Crystal	Symmetry	Functional	Shear modulus μ [GPa]	Elastic modulus [GPa]	Poisson's ratio (μ)	D$_{calc}$ [g/cm3]	K [GPa]	Universal anisotropic index
IrGaSn$_{3}$	C2/m	DFT-r2SCAN	39.2	102	0.30	9.21	86.9	0.49
W2Fe3Si	P63/mmc	DFT-r2SCAN	136	343	0.26	12.3	237	0.05
WIr7	Fm-3m	DFT-r2SCAN	243	600	0.23	22.1	377	0.19
Bi6MgO4(AsO4)4	P-1	DFT-r2SCAN	32.8	82.3	0.26	7.10	53.2	2.0